{"compound": "Ta4NbGa3", "space_group": "I4/mmm", "method": "N12-SX", "N(E) within ~0.2 eV of EF [states/eV per atom]": 0.356}
{"compound": "CoCu3", "space_group": "Cmmm", "method": "HSE06", "N(E) within ~0.2 eV of EF [states/eV per atom]": 0.156, "DOS spin polarization near EF [%]": 30.84, "maximum spin magnetic moment on a single atom [Bohr magnetons]": 2.185}
{"compound": "ZrZnPbAl", "space_group": "Pmmm", "system": "(001) plane strained biaxially by -2.4%, remaining dimensions unchanged", "method": "GAM", "N(E) within ~0.2 eV of EF [states/eV per atom]": 0.426, "energy relative to the unstrained structure [meV/atom]": 16.08, "direction-averaged in-plane stress σip (positive for tension) [GPa]": -5.362}
{"compound": "W2Si", "space_group": "P-31m", "method": "MS2", "N(E) within ~0.2 eV of EF [states/eV per atom]": 0.407}
{"compound": "Na2Zn7Al", "space_group": "P-4m2", "method": "PBEsol+SOC", "N(E) within ~0.2 eV of EF [states/eV per atom]": 0.441}
{"compound": "KHg4Bi3", "space_group": "P4/mmm", "system": "-3% (001) biaxial strain", "method": "OFR2", "remark": "doubtful", "N(E) within ~0.2 eV of EF [states/eV per atom]": 0.439}
{"compound": "ordered Mo0.5W0.5Co2Ni", "space_group": "Cmmm", "system": "+2.4% (010) biaxial strain", "method": "BLYP", "N(E) within ~0.2 eV of EF [states/eV per atom]": 1.177}
{"compound": "Mn7Ru", "space_group": "I4/mmm", "method": "r2SCAN", "remark": "not the ground state; doubtful", "N(E) within ~0.2 eV of EF [states/eV per atom]": 1.378}
{"compound": "Mo7Ni", "space_group": "Im-3m", "system": "using the Ta7Ni cell parameters", "method": "PBEsol", "N(E) within ~0.2 eV of EF [states/eV per atom]": 0.984, "maximum spin magnetic moment on a single atom [Bohr magnetons]": 0.000}
{"compound": "Y6Ga2N", "space_group": "Fm-3m", "method": "r2SCAN", "N(E) within ~0.2 eV of EF [states/eV per atom]": 0.743, "polycrystalline shear modulus in the Voigt-Reuss-Hill approximation [GPa]": 43.27, "VRH Young's modulus [GPa]": 106.3, "second-order elastic constant C11 [GPa]": 115.2, "second-order elastic constant C12 [GPa]": 40.18, "second-order elastic constant C44 [GPa]": 47.61}
{"compound": "Ag4SnBi", "space_group": "F-43m", "method": "TM", "N(E) within ~0.2 eV of EF [states/eV per atom]": 0.370}
{"compound": "V2CSb", "space_group": "P63/mmc", "system": "(0001) plane strained biaxially by +4.5%, remaining dimensions unchanged", "method": "PBEsol", "N(E) within ~0.2 eV of EF [states/eV per atom]": 1.006, "energy relative to the unstrained structure [meV/atom]": 60.33, "direction-averaged in-plane stress σip (positive for tension) [GPa]": 15.17}
{"compound": "Zr2N2Te", "space_group": "P-3m1", "system": "[11-20] axis strained by +1.5%, remaining dimensions unchanged", "method": "r2SCAN-L", "N(E) within ~0.2 eV of EF [states/eV per atom]": 0.115}
{"compound": "Ag3Cu2NiSb2", "space_group": "R3m", "method": "LDA", "N(E) within ~0.2 eV of EF [states/eV per atom]": 0.236}
{"compound": "PbSe", "space_group": "Pm-3m", "system": "at 2 GPa", "method": "SCAN", "remark": "doubtful", "N(E) within ~0.2 eV of EF [states/eV per atom]": 0.382}
{"compound": "Nb7Pt", "space_group": "I4/mmm", "method": "LDA", "N(E) within ~0.2 eV of EF [states/eV per atom]": 0.822}